Task: estimate the PBEsol result for Ba2YFe3O8 (P4/mmm) (-1.5% biaxial strain in the (100) plane).
Answer: N(E) within ~0.4 eV of EF 0.403 states/eV per atom, spin polarization near the Fermi level -53.80 % and highest spin magnetic moment among all atomic sites 3.157 μB
In experiments on unstrained Ba2YFe3O8 (P4/mmm), the ordered moment is 3.8 μB (for Fe, 10 K, neutron diffraction).

Task: estimate the PBEsol result for InMgSb (R3m) ((0001) in-plane biaxial strain of -3.6%).
Answer: N(E) within ~0.2 eV of EF 0.347 states/eV per atom, strain energy per atom 12.52 meV/atom and average in-plane normal stress (+ tensile, − compressive) -2.218 GPa